Calculated properties

With r2SCAN+rVV10, we obtain for BaSnAs₂ (space group #140) (elements: metals) a lowest formation energy of an AB + BA antisite defect pair of 2.04 eV.
With DFT (r2SCAN), we obtain for Li₆LaSb₃ (space group #166) (elements: metals) a lowest formation energy of an AB + BA antisite defect pair of 2.05 eV.
Calculations on TcSb₂ (space group #58) (elements: metals) with DFT (r2SCAN) (remark: another defect is cheaper) yield a lowest formation energy of an AB + BA antisite defect pair of 3.21 eV.
Calculations on B2 NiAl (elements: metals) with DFT (r2SCAN) yield a lowest formation energy of an AB + BA antisite defect pair of 2.38 eV.
With DFT (r2SCAN), we obtain for Li₅Zn₂N₃ (space group #160) (elements: metals) a lowest formation energy of an AB + BA antisite defect pair of 0.33 eV.
With DFT (r2SCAN), we obtain for Hf₅Si₃ (space group #62) a lowest formation energy of an AB + BA antisite defect pair of 3.49 eV.
Calculations on Lu₃TaO₇ (space group #14) with DFT (r2SCAN) yield a lowest formation energy of an AB + BA antisite defect pair of 0.88 eV.
Calculations on KRh₂Sb₂ (space group #139) (elements: metals) with r2SCAN+rVV10 (remark: another defect is cheaper) yield a lowest formation energy of an AB + BA antisite defect pair of 3.23 eV.
Calculations on ErCo₃Si₂ (space group #74) (elements: metals) with DFT (r2SCAN) yield a lowest formation energy of an AB + BA antisite defect pair of 2.87 eV.
Calculations on Co₃PtN (space group #63) with DFT (r2SCAN) yield a lowest formation energy of an AB + BA antisite defect pair of 1.41 eV.
With r2SCAN+rVV10, we obtain for OsSbS (space group #43) (elements: metals) a lowest formation energy of an AB + BA antisite defect pair of 5.62 eV.
With HSE06+D3, we obtain for ordered Bi₂Te₁.₅S₁.₅ (space group #160) a lowest formation energy of an AB + BA antisite defect pair of 1.25 eV.